formula & symmetry & system & observed & method & result \\
\hline
PbF$_4$ & I4$_1$22 & - & - & PBE & calculated bandgap 2.8 eV \\
YCo3OsB4 & Pc & no spin & - & r2SCAN & shear modulus G 116 GPa; modulus of elasticity in tension 298 GPa \\
CrTiV3N5 & Imm2 & - & - & PBE & shear modulus G 249 GPa; modulus of elasticity in tension 594 GPa \\
Ni$_{12}$EuB$_6$ & R$\bar{3}$m & - & - & PBE & E$_f$ -0.4 eV per atom \\
VCuCs$_2$Se$_4$ & Fddd & - & - & r2SCAN & net spin moment 0.0 μ_B/atom \\
TaRb$_2$O$_2$N & Cmcm & - & - & HSEsol & E$_f$ -1.8 eV per atom \\
Na4AuTeO6 & C2/m & - & - & r2SCAN & E$_f$ -1.4 eV per atom \\
SiAs2 & P-421m & - & SiAs2 (Pbam): density = 4.3 g/cm³ & r2SCAN+rVV10 & density ρ 4.20 g/cc; E$_{compound}$ − E$_{competing}$ phases 36 meV per atom; cohesive energy E$_c$ 3.71 eV per atom \\
AuAgCs$_2$Br$_6$ & I4/mmm & - & - & PBE & E$_f$ -0.9 eV per atom \\
Tl2GeTe4 & I222 & - & - & HSE06 & calculated bandgap 0.8 eV \\
K5Ti3O8 & P-1 & - & - & r2SCAN+rVV10 & maximum local magnetic moment 0.41 μB; magnetic polarization J 0.00 T; energy of the lowest non-ferromagnetic order relative to the ferromagnetic state -6 meV per magnetic atom \\
Os$_3$C$_4$O$_4$Br$_8$ & P1 & - & - & r2SCAN+rVV10 & density ρ 4.88 g/cc; cohesive energy E$_c$ 4.75 eV per atom \\
Cr$_3$Al$_2$CuSe$_8$ & R3m & - & - & r2SCAN & calculated bandgap 1.0 eV \\
CaMn4Fe3O12 & Im-3 & - & - & r2SCAN & net spin moment 0.0 μ_B/atom \\
YNH$_2$Te & Pnma & - & - & r2SCAN+rVV10 & E$_f$ -1.0 eV per atom \\
NiFe$_3$Ba$_2$As$_4$ & P$\bar{1}$ & - & - & r2SCAN & density ρ 6.33 g/cc; E$_{compound}$ − E$_{competing}$ phases 5 meV per atom; cohesive energy E$_c$ 4.11 eV per atom; density of states at the Fermi level 0.45 per eV per atom \\